Ga2AlP2Sb (space group P3m1), (11-20) slab, 6.1 Å film / DFT-PBEsol / EA: 4.87 eV
GaSb-I, (110) slab, 8.6 Å film / DFT-HSE06 / EA: 3.72 eV [lab value: electron affinity 4.06 eV (single crystal, (110) face, photoelectric threshold minus gap)]
4H-ZnS (space group P63mc), (11-20) surface, 7.7 Å film / HSE06@PBE / EA: 3.33 eV [lab value: ZnS (phase not stated): electron affinity 3.9 eV (300 K)]
indium gallium selenide (In5GaSe6), nanosheet / LAK (remark: doubtful) / EA: 3.83 eV
monoclinic InGaO3 (space group C2/m), (100) slab, 12.7 Å film / DFT-PBEsol / EA: 4.96 eV
indium silver telluride (InAgTe2) (space group P-421m), (100) slab, 3.7 Å film / DFT-PBE / EA: 4.47 eV
Bi3SbTe6, nanosheet / DFT-PBE / EA: 4.28 eV
lanthanum yttrium oxide (LaYO3) (space group P3m1), (11-20) slab, 5.7 Å film / DFT (LDA) / EA: 1.55 eV